Computed values

According to r²SCAN+U+rVV10, NiPd<sub>2</sub>I<sub>6</sub> in C2/m has an average Bader volume of Ni of 12.6 Å^3, an average Bader volume of Pd of 20.8 Å^3 and an average Bader volume of I of 39.7 Å^3. At the r2SCAN level, SrPd<sub>2</sub>Ag<sub>3</sub> in P6/mmm shows a volume-normalised absorption cross-section of a small spherical particle in water over 400–700 nm of 27 μm²/μm³ and a volume-normalised absorption cross-section of a small spherical particle in water over 700–1350 nm of 7.2 μm²/μm³. At the r2SCAN level, Rb2NaAsO4 in P2_1/m, monoclinic shows a m<sub>h</sub>* (∥ b) of 2.1 mₑ and a hole mass along an axis tilted 4° from [101] of 10 mₑ. At the HSE06 level, C<sub>12</sub>H<sub>12</sub>CoN<sub>4</sub>O<sub>4</sub> in C2/c shows a calculated bandgap energy of 3.5 eV. According to r2SCAN, EuAl<sub>4</sub> in I4/mmm has an average interband dielectric loss factor ε″ over the 800–2500 nm band of 31. At the r2SCAN level, Ce<sub>2</sub>AuSi<sub>3</sub> in P-6m2 shows a ρλ figure of merit along the worst transport axis of 33.5 ×10⁻¹⁶ Ω m². According to r²SCAN+rVV10, BaTbAgS<sub>3</sub> in C2/m has a V<sub>zz</sub>(Ag) of -5.51 ×10²¹ V/m², a η<sub>Q</sub>(Ag) of 0.35, a V<sub>zz</sub>(Ba) of 4.13 ×10²¹ V/m², a η<sub>Q</sub>(Ba) of 0.85, a magnitude of e²qQ/h at the Ba site of 23.6 MHz and a Ba NQR frequency ν<sub>NQR</sub> (highest line) of 13.1 MHz. At the r2SCAN level, Sc<sub>5</sub>Mo<sub>2</sub>C<sub>7</sub> in Cmmm shows a Fermi-level DOS projected onto Sc 3d orbitals (per eV per Sc atom) of 0.23, a Fermi-level DOS projected onto Mo 4d orbitals (per eV per Mo atom) of 0.51 and a Fermi-level DOS projected onto C 2p orbitals (per eV per C atom) of 0.067.